Simulation summary

1. Hf(SO4)2·4H2O (Fddd): r²SCAN+rVV10 cohesive energy with spin-orbit coupling 4.44 eV/atom
2. La3WO9B (P6_3): DFT (r2SCAN) cohesive energy with spin-orbit coupling 6.95 eV/atom
3. Ta3YN6 (P2_1/m): DFT (r2SCAN) cohesive energy with spin-orbit coupling 6.91 eV/atom
4. M-type TaYO4: DFT (r2SCAN) cohesive energy with spin-orbit coupling 7.38 eV/atom
5. LaTaO4 (Cmc21): DFT (r2SCAN) cohesive energy with spin-orbit coupling 7.30 eV/atom
6. PtS (P4_2/m): DFT (r2SCAN) cohesive energy with spin-orbit coupling 4.52 eV/atom [experiment: PtS (P42/mmc): cohesive energy = 921 kJ/mol (heats of formation)]
7. ordered Hf0.25Zr0.75O2 (P1): DFT (r2SCAN) cohesive energy with spin-orbit coupling 7.53 eV/atom
8. TaCrF6 (I4/mmm): DFT (r2SCAN) cohesive energy with spin-orbit coupling 5.06 eV/atom
9. skutterudite IrP3: DFT (r2SCAN) cohesive energy with spin-orbit coupling 4.88 eV/atom
10. 2H-WS2 (P6_3/mmc): r²SCAN+rVV10 cohesive energy with spin-orbit coupling 5.60 eV/atom [experiment: cohesive energy = 5.71 eV per atom (heats of formation)]
11. OsNa2O4 (P-62m): DFT (r2SCAN) cohesive energy with spin-orbit coupling 4.57 eV/atom